Sr2AlNbO6 (Fm-3m), +4.5% uniaxial strain along [111], other dimensions held by DFT (PBEsol) → total (electronic + ionic) dielectric constant 41; vs experiment: unstrained Sr2AlNbO6 (Fm-3m): static permittivity 19 (ceramic, at 8.3 GHz, sintered in oxygen)
ZrNiO$_{3}$ (R$\bar{3}$, no. 148) by DFT (PBEsol) → Voigt–Reuss–Hill shear modulus 60.65 GPa, E$_{Hill}$ 163.1 GPa, C$_{11}$ 280.7 GPa, C$_{12}$ 182.2 GPa, C$_{13}$ 112.4 GPa, C$_{33}$ 229.2 GPa